First-principles data

Crystal & System & Theory & Remark & Result \\
\hline
a-HfO$_2$ slab with 6.7 surface OH per nm² & reaction C8H11O3Si* + H2O → C8H12O3Si + OH* at a full inhibitor layer of trimethoxy(phenyl)silane (bound by SiPh(OMe)3 + H* → SiC8H11O2* + CH4O; 2.5 per nm²), 1.19 nm² supercell, gas pressure 10 Pa & transition-state theory on r2SCAN+rVV10 & this method missed its lab check on layers' densities and losses; a higher saddle may lie on the way; an unconfirmed saddle; one patch of a glass that a learned potential made; with estimated vibrations & Arrhenius activation energy for reaction from the adsorbed state (250 °C) 1.08 eV; log10 of the frequency factor for reaction of the adsorbed molecule in s⁻¹ at 250 °C 15.3; log10 of the rate constant from the adsorbed state in s⁻¹ at 250 °C 4.8; log10 of the reactive sticking coefficient at 250 °C -7.1 \\
pristine TiN(100) & reaction Mo(PhEt)2 → C16H19Mo* + H* (by C-H scission, on the surface's metal atoms; Mo(PhEt)2 = bis(ethylbenzene)molybdenum) at a full inhibitor layer of butanal (bound by butanal → C4H7O* + ½ H2; 5.6 per nm²), less one molecule per cell,, slab cell with a surface area of 1.78 nm² & optB88-vdW//r2SCAN+rVV10 & not checked against measurements; from a constrained structure, not a true saddle & apparent barrier (transition state vs. separated reactants) 1.38 eV \\
dried amorphous SiO2, with strained, exposed Si and 1.4 free OH per nm² & reaction Ru(EtCp)2 → RuC14H17* + H* (Ru(EtCp)2 = bis(ethylcyclopentadienyl)ruthenium) at a full inhibitor layer of (dimethylamino)trimethylsilane (bound by SiMe3(NMe2) → SiC3H9* + C2H6N*; 0.7 per nm²), 1.45 nm² cell, gas at 10 Pa & transition-state theory on r2SCAN+rVV10 & not checked against measurements; an unconfirmed saddle; one patch of a glass that a learned potential made; the slab has a lower form; with estimated vibrations & Arrhenius activation energy for reaction from the adsorbed state (250 °C) 1.96 eV; log10 of the frequency factor for reaction of the adsorbed molecule in s⁻¹ at 250 °C 11.1; log10 of the rate constant from the adsorbed state in s⁻¹ at 250 °C -7.8; log10 of the reverse rate constant in s⁻¹ at 250 °C 2.1; lg(r$_f$ / s⁻¹) per site, reverse reaction excluded, T = 250 °C -12.9 \\
(2×1)-O/W(110) with 1/2 ML of O at 3-fold sites & tricarbonyl(trimethylenemethane)ruthenium adsorbed on a full inhibitor layer of (dimethylamino)trimethylsilane (bound by SiMe3(NMe2) → SiC3H9* + C2H6N*; 1.2 per nm²), less one molecule per cell,, 1.70 nm² supercell, gas pressure 10 Pa & transition-state theory on optB88-vdW//r2SCAN+rVV10 & not checked against measurements; with estimated vibrations & log10 of the equilibrium fractional coverage of the molecular (non-dissociated) precursor state at 250 °C, ignoring its reactions -6.1 \\
bare Cu(111) & reaction Si(NCO)4 → Si(NCO)3* + NCO* at a full inhibitor layer of aniline (bound by aniline → C6H6N* + ½ H2; 5.4 per nm²), less one molecule per cell,, 1.48 nm² cell & rev-vdW-DF2//r2SCAN+rVV10 & not checked against measurements; a surface atom is drawn up, over an unknown barrier & reaction energy to the adsorbed products, relative to the separated reactants 1.73 eV \\
a-Al$_2$O$_3$ slab with 7.2 surface OH per nm² & reaction O-H* + MoO2Cl2 → O-MoO2Cl* + HCl at a full inhibitor layer of trimethoxy(phenyl)silane (bound by SiPh(OMe)3 + H* → SiC8H11O2* + CH4O; 1.8 per nm²), slab cell with a surface area of 1.11 nm² & r2SCAN+rVV10 & one patch of a glass that a learned potential made; the slab has a lower form & length of the reacting H–Cl bond in the transition-state structure 1.32 Å; length of the reacting Mo–O bond in the transition-state structure 2.05 Å; length of the reacting O–H bond in the transition-state structure 1.73 Å; length of the reacting Mo–Cl bond in the transition-state structure 3.46 Å \\
clean Ru(0001) surface & reaction Cu(dmap)2 → Cu(dmap)* + dmap* (Cu(dmap)2 = bis(1-dimethylamino-2-propoxo)copper), slab cell with a surface area of 1.57 nm² & rev-vdW-DF2//r2SCAN+rVV10 & r2SCAN+rVV10 missed its lab check on barriers; a higher saddle may lie on the way; the adsorbed molecule has a nearly broken bond & E$_{TS}$ − E$_{IS}$, with the adsorbed state as initial state (IS) 1.20 eV \\